First-principles data

| Compound | System | Theory | Remark | Molecular E_ads, negative for exothermic adsorption [eV] |
|---|---|---|---|---|
| bare Cu(111) slab | (2,4-dimethylpentadienyl)(ethylcyclopentadienyl)ruthenium adsorbed on a full inhibitor layer of 3-hexyne (bound by hexyne → C6H9* + ½ H2; 2.7 per nm²), less one molecule per cell,, 1.48 nm² surface unit cell | optB88-vdW//r²SCAN+rVV10 | not checked against measurements | -1.11 |
| Si-H/NH-terminated β-Si3N4(0001) (6.0 and 6.0 nm⁻², respectively) | MoCl5 adsorbed, 1.50 nm² surface unit cell | rev-vdW-DF2//r²SCAN+rVV10 | not checked against measurements; includes a rearrangement of the surface; the adsorbed molecule has a nearly broken bond | -0.41 |
| a-SiO2 slab with 4.1 surface OH per nm² | trihydrido(trimethylamine)aluminium adsorbed, 1.45 nm² surface unit cell | optB88-vdW//r²SCAN+rVV10 | not checked against measurements; one patch of a glass that a learned potential made; the slab has a lower form | -1.37 |
| amorphous MoO3 with an OH density of 4.1 nm⁻², as a model of native Mo oxide | MoCl5 adsorbed on a full inhibitor layer of acetic acid (bound by AcOH + OH* → C2H3O2* + H2O; 4.1 per nm²), 1.46 nm² surface unit cell | r²SCAN+rVV10 | not checked against measurements; a structure isn't fully relaxed; one patch of a glass that a learned potential made; the reference layer relaxed to a lower form | -1.07 |
| Ge(100) (2×1) reconstructed surface with every dimer atom capped by one H | aniline adsorbed, 1.28 nm² surface unit cell | optB88-vdW//r²SCAN+rVV10 | not checked against measurements | -0.49 |
| amorphous WO3 with 4.1 OH per nm² (a model of tungsten's native oxide), carrying the product of O-H* + Mo(cht)(CO)3 → O-Mo(CO)3(cht·H)* | H2 adsorbed, 1.46 nm² surface unit cell | optB88-vdW//r²SCAN+rVV10 | not checked against measurements; one patch of a glass that a learned potential made; the precursor's own reaction is doubtful | -0.14 |
| bare Mo(110) | bis(acetylacetonato)dicarbonylruthenium adsorbed, 1.54 nm² cell | RPBE//r²SCAN+rVV10 | not checked against measurements; the adsorbed molecule has a nearly broken bond | -1.35 |
| bare Ir(111) | bis(ethylcyclopentadienyl)ruthenium adsorbed, 1.02 nm² cell | rev-vdW-DF2//r²SCAN+rVV10 | this method missed its lab check on desorption; crowded by its periodic images; the adsorbed molecule has a nearly broken bond | -2.46 |
| 0.25 ML O(hcp)/Ru(0001) in the (2×2) phase | tricarbonyl(trimethylenemethane)ruthenium adsorbed on a full inhibitor layer of (dimethylamino)trimethylsilane (bound by SiMe3(NMe2) → SiC3H9* + C2H6N*; 1.1 per nm²), less one molecule per cell,, 1.76 nm² surface unit cell | rev-vdW-DF2//r²SCAN+rVV10 | not checked against measurements | -2.52 |
| a-HfO2 slab with 6.7 surface OH per nm² | tetraisopropoxohafnium adsorbed on a full inhibitor layer of aniline (bound by aniline + OH* → C6H6N* + H2O; 4.2 per nm²), less one molecule per cell,, 1.19 nm² surface unit cell | HSE06-D3(BJ)//r²SCAN+rVV10 | not checked against measurements; crowded by its periodic images; one patch of a glass that a learned potential made | -1.15 |
| pristine TiN(100) | Mo(CO)6 adsorbed on a full inhibitor layer of iodoethane (bound by EtI → C2H5* + I*; 1.7 per nm²), less one molecule per cell,, 1.78 nm² surface unit cell | r²SCAN+rVV10 | not checked against measurements; its electronic state is in doubt | -1.47 |
| bare W(110) | H2O adsorbed on a full inhibitor layer of butanoic acid (bound by nPrCOOH → C4H7O* + O* + ½ H2; 4.0 per nm²), 1.48 nm² cell | r²SCAN+rVV10 | this method missed its lab check on layers' densities and losses | -0.54 |
| H-terminated Si(110) (one H per top-layer Si atom) | (cyclopentadienyl)tris(dimethylamido)hafnium adsorbed, 1.25 nm² surface unit cell | r²SCAN+rVV10 | not checked against measurements | -0.60 |
| amorphous TiO2 with 4.1 OH per nm², carrying the product of O-H* + MoCp2H2 → O-MoH(C5H5)2* + H2 | H2 adsorbed, 1.46 nm² cell | r²SCAN+rVV10 | not checked against measurements; one patch of a glass that a learned potential made | -0.09 |
| pristine TiC(100) | tetrakis(dimethylamido)hafnium adsorbed on a full inhibitor layer of butanethiol (bound by BuSH → C4H9S* + H*; 2.5 per nm²), 1.21 nm² surface unit cell | rev-vdW-DF2//r²SCAN+rVV10 | not checked against measurements | -0.82 |
| hydroxylated rutile-type SnO2(110) with 4.7 μ1-OH and 4.7 μ2-OH per nm² | bis(ethylcyclopentadienyl)ruthenium adsorbed on a full inhibitor layer of (dimethylamino)trimethylsilane (bound by SiMe3(NMe2) + H* → SiC3H9* + C2H7N; 2.3 per nm²), 1.29 nm² surface unit cell | optB88-vdW//r²SCAN+rVV10 | not checked against measurements; sensitive to the slab's thickness | -0.69 |
| ZnO(0001) (wurtzite, hydroxylated, bridging OH 5.6/nm²) | tricarbonyl(2,3-dimethylbutadiene)ruthenium adsorbed, 1.08 nm² surface unit cell | rev-vdW-DF2//r²SCAN+rVV10 | not checked against measurements; a lower, reacted state exists; the polar slab has an unscreened field | -0.61 |
| a-InGaZnO4 slab with 6.9 surface OH per nm² | (1-ethyl-1,4-cyclohexadiene)(ethylbenzene)ruthenium adsorbed, 1.16 nm² surface unit cell | HSE06-D3(BJ)//r²SCAN+rVV10 | not checked against measurements; crowded by its periodic images; one patch of a glass that a learned potential made; the slab has a lower form | -1.35 |
| fluorine-functionalized amorphous Al2O3 at a coverage of 7.2 F/nm² | bis(ethylcyclopentadienyl)ruthenium adsorbed on a full inhibitor layer of (dimethylamino)trimethylsilane (bound by SiMe3(NMe2) → SiMe3(NMe2)*; 0.9 per nm²), 1.11 nm² surface unit cell | HSE06-D3(BJ)//r²SCAN+rVV10 | not checked against measurements; crowded by its periodic images; one patch of a glass that a learned potential made; the slab has a lower form | -1.17 |
| bare Co(0001) | bis(2,4-dimethylpentadienyl)ruthenium adsorbed, 1.47 nm² cell | rev-vdW-DF2//r²SCAN+rVV10 | this method missed its lab check on desorption; a lower, reacted state exists | -0.99 |
| bare CoSi2(111), ending in a Si-Co-Si trilayer | MoO2Cl2 adsorbed on a full inhibitor layer of butanethiol (bound by BuSH → C4H9S* + H*; 3.6 per nm²), less one molecule per cell,, 1.10 nm² cell | optB88-vdW//r²SCAN+rVV10 | not checked against measurements | -2.14 |
| 4H-SiC(0001), with one H on each top Si atom | bis(ethylbenzene)molybdenum adsorbed, 0.98 nm² cell | optB88-vdW//r²SCAN+rVV10 | not checked against measurements; a structure isn't fully relaxed; crowded by its periodic images; on the hexagonally stacked one of this polytype's two terraces | -1.02 |
| w-CoO(0001) with a bridging OH density of 5.7 × 10¹⁴ cm⁻² (Co native oxide model) | Mo(C6H6)2 adsorbed, 1.40 nm² surface unit cell | rev-vdW-DF2//r²SCAN+rVV10 | not checked against measurements; a structure isn't fully relaxed; this method nearly closes the oxide's gap | -0.66 |
| Ru(0001) surface covered by disordered RuO2 with 3.8 OH/nm² (Ru native-oxide model) | bis(ethylcyclopentadienyl)ruthenium adsorbed on a full inhibitor layer of aniline (bound by aniline + OH* → C6H6N* + H2O; 3.8 per nm²), less one molecule per cell,, 1.57 nm² surface unit cell | r²SCAN+rVV10 | not checked against measurements; one patch of a glass that a learned potential made | -1.28 |